Simulation summary

- Sr2AsBr (#166), +3.6% isotropic strain within the (0001) plane: DFT-PBEsol static relative permittivity 14.5
- MgCdZn2Te4 (I-42m): DFT-PBEsol (remark: doubtful) static relative permittivity 10.6